Simulation summary

At the HSE level, an In_Si center in a-Hf0.1667Si0.1667O0.6667 (remark: this method missed its lab check; a learned potential made the glass; only 2 of 6 sites gave a value) shows a standard deviation over sites of the vertical level above valence band (charge -1 to 0) of 0.10 eV and a standard deviation over sites of the vertical level above valence band (charge -1 to -2) of 0.35 eV.